O-covered Mo(110) (0.50 ML, threefold sites, 2×1), surface Mo atom (bonded to O and 10 Mo, and to O and C of the adsorbate; 1.2 Å below the adsorbate-free surface's top heavy atom; one of 2 alike) beside intact adsorbed RuCpEt(CO)2, surface coverage 0.89 nm⁻² / r2SCAN+rVV10 / bond length Mo-O: 2.07 Å / shortest bond length Mo-Mo: 2.61 Å / longest bond length Mo-Mo: 3.27 Å / bond length Mo-O (to the adsorbate): 2.18 Å / bond length Mo-C (to the adsorbate): 2.34 Å